Simulation summary

Within HSE06 hybrid DFT, Hf-site Ca neighboring Hf-site Si in monoclinic hafnium oxide (charge -1, spin 1/2, about C1 symmetry, nucleus: O with 1 Si at 1.73 Å, 1 Hf at 2.24 Å and 1 Ca at 2.78 Å, with the most spin) (remark: this charge is never the stable one) is found to have an atomic p spin population ρ_p (PAW sphere) of 0.424 electrons.

Within HSE06 hybrid DFT, Zr-site Hf neighboring Zr-site Ta in monoclinic zirconia (P21/c, No. 14) (charge 0, spin 1/2, about C1 symmetry, nucleus: O with 1 Ta at 2.01 Å and 2 Zr at 2.10 to 2.16 Å, 2.01 Å from the atom with the most spin) is found to have an atomic p spin population ρ_p (PAW sphere) of -0.003 electrons.